[r2SCAN+rVV10] CHF3/H/Si0.5Ge0.5(100)-(2×1) with 1 ML H, i.e. one H per surface dimer atom, not dissociated, surface concentration 0.82E14 cm-2 (remark: one random arrangement of the alloy): shortest nonbonded distance from F of the adsorbed species to Ge of the substrate surface = 3.38 Å, largest change in carbon-fluorine bond length on adsorption = 0.007 Å, largest change in carbon-hydrogen bond length on adsorption = 0.000 Å